Computed values

Task: estimate the RPBE result for the (130) Ti4ZnN2 surface (space group Cmcm).
Answer: adsorption energy of O by RPBE -2.573 eV

Task: estimate the RPBE result for the (10-14) LaThN2 surface (space group R-3m).
Answer: adsorption energy of O by RPBE -1.348 eV

Q: What does RPBE give for the (110) surface of Hf2Ta2Rh (space group I4/mmm) (slab: large)?
A: The adsorption energy of O by RPBE is -2.424 eV.

Q: What does RPBE give for the (0001) Fe3Ga2 surface (space group R-3m) (slab: large)?
A: The adsorption energy of O by RPBE is -0.106 eV.